crystal	space group	system	method	remark	result
MoNi	P4/mmm	on the lattice of MoIr	r2SCAN+SOC	doubtful	net magnetic moment μ 0.44 μB/atom
InGaAlP3	Pmm2	on the lattice of InGaAlAs3	HSE06	-	theoretical energy gap 1.69 eV